Calculated properties

| Crystal | Symmetry | System | Theory | Remark | Result |
|---|---|---|---|---|---|
| Ag3Ni2In | P-6m2 | +2% biaxial strain in the (0001) plane | r²SCAN | doubtful | energy relative to the unstrained cell 5.865 meV/atom |
| Ga1 P1 | R-3m | under biaxial strain of +3.6% in the (0001) plane | GFN1-xTB (tight binding) | - | energy relative to the unstrained cell 18.28 meV/atom; mean in-plane stress, positive in tension 3.151 GPa |
| Hg1 Se1 Te2 Zn2 | P3m1 | biaxially strained by -3.6% in the (0001) plane, cell otherwise fixed | PET-OMat-S (machine-learned potential) | - | energy relative to the unstrained cell 23.96 meV/atom; mean in-plane stress, positive in tension -3.861 GPa |
| Ag2 As1 K1 O4 | I-42m | +1.5% [110] uniaxial strain | PBE | - | energy relative to the unstrained cell 0.386 meV/atom; uniaxial stress, positive in tension 0.527 GPa |
| As2 Co1 Mn1 Sb2 | Pm | applied [010]–[001] shear of +1.8% | MACE-MPA-0 (machine-learned potential) | - | energy relative to the unstrained cell 0.909 meV/atom; shear stress 0.876 GPa |
| Cd1 Te1 | P6<sub>4</sub>22 | +1% [0001] uniaxial strain | PBEsol | - | energy relative to the unstrained cell 0.389 meV/atom; uniaxial stress, positive in tension 0.438 GPa |
| R8 Ge | R-3 | under biaxial strain of +1.6% in the (0001) plane | GFN1-xTB (tight binding) | - | energy relative to the unstrained cell 4.187 meV/atom; mean in-plane stress, positive in tension 1.863 GPa |
| SnPtSe4 | - | sheet, +0.5% biaxial strain in its plane | PBEsol | - | energy relative to the unstrained cell 0.517 meV/atom; mean in-plane stress, positive in tension 0.430 N/m |
| ZrWTe8 | P422 | +2% biaxial strain in the (110) plane, other dimensions held | PET-MAD-S 1.6 (machine-learned potential) | - | energy relative to the unstrained cell 5.578 meV/atom; mean in-plane stress, positive in tension 1.349 GPa |
| antifluorite Na<sub>2</sub>Se | Fm-3m | ε = +2% along [001], all other strain components zero | MS2 | - | energy relative to the unstrained cell 1.394 meV/atom; uniaxial stress, positive in tension 0.955 GPa |
| Nb1 O5 W1 | Amm2 | under biaxial strain of +1.2% in the (001) plane | SevenNet-0 (machine-learned potential) | - | energy relative to the unstrained cell 4.966 meV/atom; mean in-plane stress, positive in tension 4.569 GPa |
| Bi2Sb2Te3Se3 | - | sheet, +1.6% biaxial strain in its plane | PBE | - | energy relative to the unstrained cell 3.014 meV/atom; mean in-plane stress, positive in tension 1.034 N/m |
| rocksalt ScSe | - | +0.8% [111] uniaxial strain | MACE-MPA-0 (machine-learned potential) | - | energy relative to the unstrained cell 0.226 meV/atom; uniaxial stress, positive in tension 0.448 GPa |
| Pb1 Se1 Sn1 Te1 | R3m | under biaxial strain of -1.2% in the (0001) plane | PBEsol | - | energy relative to the unstrained cell 1.933 meV/atom; mean in-plane stress, positive in tension -0.876 GPa |
| Hf1 Si4 Ti1 | Amm2 | under biaxial strain of -2.4% in the (010) plane | MACE-MPA-0 (machine-learned potential) | - | energy relative to the unstrained cell 17.00 meV/atom; mean in-plane stress, positive in tension -7.625 GPa |
| C1 N1 Nb1 Ta1 | R3m | under biaxial strain of +2% in the (10-10) plane | PET-OMat-S (machine-learned potential) | - | energy relative to the unstrained cell 13.98 meV/atom; mean in-plane stress, positive in tension 9.698 GPa |